Simulation summary

According to HSE06, Y2Au2Sn in Immm has a calculated bandgap of 0.0 eV.
At the HSE06 level, ScNiGa5 in P4/mmm shows a density of states within about 0.2 eV of the Fermi energy of 0.331 states/eV per atom.
According to r2SCAN, Zn7Se4S2Te in Cm (+3.6% shear strain between [001] and [010]) has an E_strain of 3.837 meV/atom and a shearing stress (τ) of 1.515 GPa.
At the PET-OMat-S (machine-learned potential) level, AlMo2C in R-3m (lattice parameters set to Ti2AlC values) (remark: without LO-TO splitting) shows a highest optical phonon frequency at Γ of 589 cm⁻¹.
At the sX-LDA level, Ga2PtRhTi2 in P-6m2 (biaxial ε_∥ = +2.4%, (0001) plane) shows a calculated bandgap of 0.0 eV.
According to PET-OMAD-S (machine-learned potential), Zn3Pt in Pmm2 has a mean atomic volume of 14 Å³/atom.
At the r²SCAN+SOC level, rock-salt CsF ((001) in-plane biaxial strain of +2.25%, no out-of-plane cell relaxation) (remark: doubtful) shows a m_h* (harmonic average over directions) of 1.958 mₑ.
At the r2SCAN level, PdCsBr3 in C2/m (biaxial ε_∥ = +4.5%, (100) plane) shows a distance from bromine to the furthest atom in its first coordination sphere of 2.465 Å and a strain along the (100) plane normal of -4.462 %.